Si dangling bond (backed by one Ge, one O and one Si) with Sb in place of the Si near the interface of HfO2/SiO2 on Si0.75Ge0.25(001) strained to Si, 0.6 Å into the Si₀.₇₅Ge₀.₂₅ from interface 1, its upper (001) face against SiO₂
functional: HSE06
remark: one site in one model
net spin moment (charge state -2): 0.00 μB
length of the Sb atom's shortest bond, to Si (charge state -2): 2.519 Å
intrinsic atomic orbital (IAO) charge of the Sb atom (charge state -2): -0.17 e

shorted parallel-plate capacitor made of (0001)-oriented WZ ZnO and (111)-oriented, nitrogen-terminated TaN electrodes, 8 cation planes thick, rock-salt TaN strained to fit the film, abrupt single-domain model, at the interface that the polarization points away from
functional: r2SCAN+rVV10
remark: not checked against measurements; an electrode reconstructed
distance from the film's outermost cations to the electrode's first plane: 2.58 Å
buckling of the electrode's first plane: 0.00 Å
Bader charge of the nearer half of the electrode: 2.12 e/nm²
mean Bader charge of the film's outermost O: -1.27 e
greatest height of the film's O beyond its outermost cations: 0.66 Å

amorphous In-Ga-Zn oxide (In:Ga:Zn = 4:1:1), In atom (bonded to 6 O; 2.91 Å from the defect) at interstitial H (charge -1; as a hydroxyl; nearest metals In at 2.4 Å, Zn at 2.5 Å, In at 2.5 Å, In at 2.8 Å and In at 2.9 Å)
functional: r2SCAN
remark: not checked against measurements; a learned potential made the glass; metals trap two of the electrons, and in HSE06 such forms are almost never as stable as charge +1; includes a lasting rearrangement of the glass; without the cell's charged background, about 0.2 eV higher per unit of positive charge; with the core hole its sign may differ
initial-state In 1s binding-energy shift (relative to its element's mean in the defect-free film): 0.16 eV
initial-state In 1s binding-energy shift (relative to the same atom without the defect): 0.02 eV

reaction Sc(acac)3* → Sc(CH3C(O)CHC(CH2)O)(acac)2* + H* on Al/Sc-terminated Al3Sc(111), acac: acetylacetonate
functional: optB88-vdW//rev-vdW-DF2
remark: the same calculation in rev-vdW-DF2 missed its lab check
activation barrier from the adsorbed reactant: 0.70 eV
energy of the transition state relative to the gas-phase reactant: -2.44 eV

cleavage of the Si–Si bond in the Si cluster model Si(OH)₂F-SiH₃ by aqueous OH⁻, 3 additional explicit water molecules, 1 M etchant, associative mechanism
functional: DLPNO-CCSD(T)/CBS//B3LYP-D4 plus ωB97M-V/SMD solvation
remark: this method missed its lab check
Gibbs energy barrier at 25 °C (largest rise from the reactants or any minimum reached first): 51.2 kJ/mol
log10 of the Eyring rate per bond in s⁻¹ (25 °C, 1 mol/L of etchant): 3.8

H/Si(001)-(2×1) with one subsurface Ge atom under the active site, reaction H* + H* → H2(g) (recombinative desorption) at neighbouring atoms of two dimers in one row (Si-H and Si-H), surface cell area 2.36 nm²
functional: rev-vdW-DF2//r2SCAN+rVV10
remark: not checked against measurements
reaction energy (to the separated products): 2.25 eV
reaction energy (to the adsorbed products, before desorption): 2.16 eV
desorption energy of the gaseous product: 0.09 eV

adsorbed SiH₃ on the Ru/Si-terminated (110) surface of CsCl-type RuSi, 0.97 nm² surface supercell
functional: r2SCAN+rVV10//rev-vdW-DF2
remark: not checked against measurements; the surface itself rearranges
mean formation energy per adsorbate (7.2 per nm², against SiH4(g) and H2(g)): -0.89 eV
mean formation energy per adsorbate (8.2 per nm², against SiH4(g) and H2(g)): -0.56 eV

non-crystalline Y₂Si₂O₇, reaction Y-O + H2O → Y-OH + H-O of one molecule with one Y-O bond, at one 2.26 Å bond picked for a low product, with the attacked Y bonded to 8 O, and the leaving O to 1 Si and 2 Y at angles of 98° and 141° to the bond
functional: PBE0-D3(BJ) on r2SCAN+rVV10 geometries
remark: the same calculation in r2SCAN+rVV10 missed its lab check on reaction energies; a learned potential made the glass; other bonds change too; the search is unsure in glasses with a metal; the attacked bond doesn't fully break
reaction energy (from the free gas and the empty glass, negative if favourable): -1.72 eV

gaseous [TaCl5]2, name: tantalum pentachloride dimer
functional: ωB97X-D3(BJ)
Hirshfeld charge on each Ta atom: 0.54 e
least positive Hirshfeld charge on one Cl atom: -0.14 e
most positive Hirshfeld charge on one Cl atom: -0.08 e

amorphous InGaZnO₄ (a-InGaZnO₄), In atom (with a share of the trapped electrons; neighbours O at 2.05, 2.22, 2.31, 2.32 and 2.47 Å; nearest metal In at 2.84 Å; 2.14 Å from the defect) at an O vacancy (charge 0; the missing O was bonded to 3 In and 1 Zn; nearest metals In at 1.3 Å, In at 2.1 Å, Zn at 2.2 Å, In at 2.9 Å and Ga at 3.0 Å)
functional: LAK ΔSCF on r2SCAN geometries
remark: not checked against measurements; a learned potential made the glass
core-level In 3d binding-energy shift (relative to its element's mean in the defect-free film): -0.26 eV

α-cristobalite SiO₂(101) slab bearing 4.9 single silanols (≡Si-OH) per square nanometer of surface, band of the O-H stretch of weakly hydrogen-bonded OH bonded to Si (2 modes per cell) at the reacting site after the step O-H* + SiPh(OMe)3 → O-SiPh(OMe)2* + MeOH, 1.6 nm² supercell
functional: rev-vdW-DF2
remark: not checked against measurements; the product may have lower forms
infrared intensity (per cell, field normal to the surface): 8.5 km/mol

ordered GeSe₀.₇₅S₀.₂₅ in P1̄, #2, Al incorporated on the Ge sublattice, chemically ordered alloy, 2i lattice site, coordination shell of 1 S and 2 Se with mean radius 2.53 Å
functional: r2SCAN+rVV10 with HSE06 band edges
remark: a charge may not be stable; this method missed its lab check on levels
zero phonon line (hole capture at charge -1): 0.79 eV
relaxation energy (hole capture at charge -1): 0.34 eV
mean phonon energy (hole capture at charge -1): 18 meV
lower bound on the Huang Rhys factor (hole capture at charge -1): 18.8
classical barrier to nonradiative capture (hole capture at charge -1): 0.15 eV
emission width at 300 K (hole capture at charge -1): 0.32 eV

Wulff shape of cubic P-43m ZrO2, bare, built from the faces (111)
functional: r2SCAN+rVV10
remark: not checked against measurements; rests on films that keep their phase only while their symmetry is held
area share of the (111) faces: 100 %

β-Si₃N₄(0001), surface coverage 6.0 NH₂ nm⁻² and 6.0 NH nm⁻², reaction N-ZrCl3* + NH3 → N-ZrCl2(NH2)* + HCl (co-reactant's ligand exchange; following N-H* + ZrCl4 → N-ZrCl3* + HCl; the grafted Zr is bonded to one N and three NH2 of the surface), surface cell area 1.50 nm²
functional: rev-vdW-DF2//r2SCAN+rVV10
remark: r2SCAN+rVV10 missed its lab check on barriers; the saddle may be that of another motion
activation barrier (from the adsorbed state): 1.36 eV
transition-state energy (relative to the separated reactants): 0.90 eV
reverse barrier (from an intermediate): 1.12 eV
overall barrier (largest rise from any state to a later one, desorption included): 1.75 eV

gas-phase dissociative electron attachment e⁻ + CF3CH=CHCF3 → CF3CHCH + CF3⁻, parent molecule: (E)-1,1,1,4,4,4-hexafluoro-2-butene
functional: PBE0-D3(BJ)//ωB97X-D3(BJ)
remark: not checked against measurements
thermochemical threshold energy at 0 K: 2.99 eV

fluorite CaF₂, Cl incorporated on the F sublattice, under the most favourable growth conditions for the dopant, Δμ_Cl = -4.18 eV and Δμ_F = -6.36 eV relative to the elemental phases
functional: r2SCAN with HSE06 band edges
remark: an unsure finite-size correction; not checked against measurements
formation energy with Fermi level at valence band top (charge +4): -2.58 eV
formation energy with Fermi level at valence band top (charge +3): -1.85 eV

non-crystalline Al₂O₃ with 7.2 OH nm⁻², on which O-H* + WCl₅ → O-WCl₄* + HCl has taken place, H2 adsorbed, A = 1.11 nm², P = 10 Pa
functional: transition-state theory on r2SCAN+rVV10
remark: not checked against measurements; one patch of a glass that a learned potential made; the precursor's own reaction is doubtful; the slab has a lower form
log10 of the equilibrium fractional coverage by the intact molecule, ignoring reactions (250 °C): -9.8

pristine AlN(101̄0), surface N atom (bonded to H and 3 Al; level with the adsorbate-free surface's top heavy atom) beside reacted H2 (split into H (on N) and H (on Al)), coverage = 1.08/nm2
functional: PBEsol ΔSCF on r2SCAN+rVV10 geometries
remark: its lab check passed, but had no case like this; other products may be lower
core-level N 1s binding energy (from the vacuum level of the adsorbate-free surface, calibrated to one measured line): 402.83 eV
core-level N 1s binding-energy shift (relative to the substrate's own line): 1.47 eV

Ir adatom on suspended graphene with a 5-7 tilt grain boundary (misorientation angle 21.8°)
functional: RPBE on r2SCAN+rVV10 geometries
remark: the same calculation in r2SCAN+rVV10 missed its lab check
binding energy (at its deepest site, against the free atom, positive if bound): 1.38 eV
energy relative to the free atom (at the transition state for passing through): 1.99 eV
energy relative to an adatom on the pristine sheet (at its deepest site): -0.73 eV
energy relative to an adatom on the pristine sheet (at the transition state for passing through): 2.64 eV

zinc-blende GaP in F-43m, As on Ga's site, neutral, 1e20 defects/cm³
functional: HSE06 (partly with r2SCAN force constants) + T-matrix and Boltzmann transport
remark: the same calculation in r2SCAN missed its lab check; from a small supercell, whose images affect the defect strongly; the force constants are rough
lattice thermal conductivity at 300 K (free paths limited by boundaries to 20 nm): 6.00 W/(m K)
lattice thermal conductivity at 300 K (free paths limited by boundaries to 100 nm): 11.3 W/(m K)
lattice thermal conductivity at 300 K (free paths limited by boundaries to 1000 nm): 17.0 W/(m K)

W (110), bare, tetrakis(dimethylamido)hafnium adsorbed on a full inhibitor layer of 1,2-ethanedithiol (bound by ethanedithiol → C2H4* + 2 S* + H2; 2.0 per nm²), less one molecule per cell,, 1.48 nm² surface unit cell
functional: r2SCAN+rVV10
remark: not checked against measurements
molecular adsorption energy (negative if bound): -1.43 eV

an isolated pair of neutral Si and La atoms, lowest electronic state found, head-on collision, by centre-of-mass energy
functional: scalar-relativistic PBE0
remark: not checked against measurements
distance of closest approach (at 1000 eV): 0.562 Å
distance of closest approach (at 3000 eV): 0.3794 Å

hydroxylated rutile SnO2(110), with 4.7 terminal OH and 4.7 bridging OH per nm², after adsorbing 3.1 HF per nm², removal of one surface atom as H2O(g), surface unit cell of 1.29 nm²
functional: RPBE//r2SCAN+rVV10
remark: not checked against measurements; an upper bound; sensitive to the slab's thickness
removal energy (at the easiest site found, with any ligands taken from the surface): 0.42 eV

rutile-phase TiO₂, (111) epilayer with -0.5% biaxial strain, sp. gr. C2/m
functional: PBEsol
remark: not checked against measurements; its symmetry isn't settled
lowest zone-center optical phonon (24-atom cell, no LO-TO splitting): 8 cm-1
highest zone-center optical phonon (24-atom cell, no LO-TO splitting): 803 cm-1

rutile GeO₂, N incorporated on the O sublattice next to H in an interstitial position, net charge +1, electron spin 1/2, roughly Cs local symmetry
functional: PBEsol on HSE06 geometries
net spin on all the Ge atoms: -0.02 electrons
net spin on all the H atoms: 0.00 electrons
net spin on all the N atoms: 0.77 electrons
net spin on all the O atoms: 0.24 electrons

third intermediate in the aqueous cleavage of the Si-N bond of SiF3-N(SiH3)2 (a cluster model of silicon nitride) by HCl, 3 further explicit waters, etchant at 1 mol/L, its parts already together, associative path; at this point: adduct
functional: B3LYP-D4/C-PCM
Si-N distance (bond to the leaving group): 2.021 Å
Si-O distance (new bond): 1.644 Å
angle between the new bond and the bond to the leaving group: 91 degrees

gas-phase dissociation tBu-amd⁻ → (CH3)3CNCNC(CH3)3⁻ (as loosely held pieces) + CH3, parent molecule: the neutral radical of the N,N'-di-tert-butylacetamidinato ligand
functional: ωB97M-V//ωB97X-D3(BJ)
remark: not checked against measurements
dissociation energy at 0 K: 2.90 eV

a 2-atom Ir cluster on bare bixbyite In2O3(111), lowest form found, including any reaction with the surface
functional: r2SCAN+rVV10
remark: this method missed its lab check; it reacts with the surface, and a lower structure may well be missing
binding energy per atom against isolated adatoms (positive if bound): 0.56 eV
energy per atom relative to the bulk metal: 2.58 eV
binding energy per atom against free atoms (positive if bound): 4.99 eV

gaseous HCN⁺, doublet, cation of: hydrogen cyanide
functional: ωB97X-D3(BJ)
Hirshfeld charge on the CH group: 0.75 e
Hirshfeld charge on the N atom: 0.25 e
Hirshfeld spin population on the CH group: 0.41
Hirshfeld spin population on the N atom: 0.59

gas-phase ion-pair formation e⁻ + MoCpMe → MoMe⁺ + Cp⁻ + e⁻
functional: B2GP-PLYP-D3(BJ)//ωB97X-D3(BJ)
remark: not checked against measurements
thermochemical threshold energy at 0 K: 8.95 eV

splitting of CHOH* into CH* + OH* on the mixed aluminum/iridium-terminated IrAl(110) surface
functional: RPBE//rev-vdW-DF2
remark: not checked against measurements
reaction energy (each species adsorbed separately): 0.07 eV

gas-phase ion-pair formation e⁻ + PdCpF → PdCp⁺ + F⁻ + e⁻
functional: ωB97M-V//ωB97X-D3(BJ)
remark: not checked against measurements; a ground state's spin is unsure
thermochemical threshold energy at 0 K: 7.23 eV